Calculated properties

| formula | case | functional | remark | result |
|---|---|---|---|---|
| amorphous SiO₂ with 4.1 OH/nm² | reaction O-H* + Ru(EtCp)2 → O-Ru(EtCp)* + EtCpH (Ru(EtCp)2 = bis(ethylcyclopentadienyl)ruthenium) at a full inhibitor layer of tris(dimethylamino)(methyl)silane (bound by SiMe(NMe2)3 + H* → SiC5H15N2* + C2H7N; 1.4 per nm²), less one molecule per cell,, 1.45 nm² cell, gas at 10 Pa | transition-state theory on ωB97M-V//r2SCAN+rVV10 | not checked against measurements; one patch of a glass that a learned potential made; the product can fall back, so it assumes a further step that takes 1 s; the slab has a lower form; with estimated vibrations | log10 of the site-normalized net reaction rate in s⁻¹ at 150 °C, with competing channels neglected -14.3; log10 of the site-normalized net reaction rate in s⁻¹ at 250 °C, with competing channels neglected -12.9; log10 of the site-normalized net reaction rate in s⁻¹ at 350 °C, with competing channels neglected -11.5 |
| Ru (0001), bare | reaction Hf(NMe2)4 → Hf(NMe2)3* + NMe2* (Hf(NMe2)4 = tetrakis(dimethylamido)hafnium) at a full inhibitor layer of iodoethane (bound by EtI → C2H4* + I* + ½ H2; 2.5 per nm²), less one molecule per cell,, 1.57 nm² cell, gas at 10 Pa | transition-state theory on optB88-vdW//r2SCAN+rVV10 | not checked against measurements; the inhibitors move aside, over an unknown barrier; the product can fall back, so it assumes a further step that takes 1 s; with estimated vibrations | log10 of the site-normalized net reaction rate in s⁻¹ at 150 °C, with competing channels neglected -7.3; log10 of the site-normalized net reaction rate in s⁻¹ at 250 °C, with competing channels neglected -9.7; log10 of the site-normalized net reaction rate in s⁻¹ at 350 °C, with competing channels neglected -11.3 |
| non-crystalline Si₃N₄ with 4.3 surface NH₂ and 4.3 surface NH per square nanometer | reaction N-H* + MoCl5 → N-MoCl4* + HCl at a full inhibitor layer of 1,2,4-triazole (bound by triazole + NH2* → C2H2N3* + NH3; 3.4 per nm²), 1.16 nm² cell, gas at 10 Pa | transition-state theory on optB88-vdW//r2SCAN+rVV10 | not checked against measurements; its edge-sharing tetrahedra may be unusually reactive; one patch of a glass that a learned potential made; the slab has a lower form; with estimated vibrations | log10 of the site-normalized net reaction rate in s⁻¹ at 250 °C, with competing channels neglected -15.9; log10 of the site-normalized net reaction rate in s⁻¹ at 400 °C, with competing channels neglected -12.7; log10 of the site-normalized net reaction rate in s⁻¹ at 550 °C, with competing channels neglected -10.7 |
| bare W(110) | reaction Hf(NMe2)4 → Hf(NMe2)3* + NMe2* (Hf(NMe2)4 = tetrakis(dimethylamido)hafnium) at a full inhibitor layer of hexanethiol (bound by HexSH → C6H13S* + ½ H2; 6.1 per nm²), less one molecule per cell,, 1.48 nm² cell, gas at 10 Pa | transition-state theory on r2SCAN+rVV10 | not checked against measurements; from a constrained structure, not a true saddle; the final products' energy is unknown; the reference layer relaxed to a lower form; with estimated vibrations | log10 of the site-normalized net reaction rate in s⁻¹ at 150 °C, with competing channels neglected -79.8; log10 of the site-normalized net reaction rate in s⁻¹ at 250 °C, with competing channels neglected -65.9; log10 of the site-normalized net reaction rate in s⁻¹ at 350 °C, with competing channels neglected -56.5 |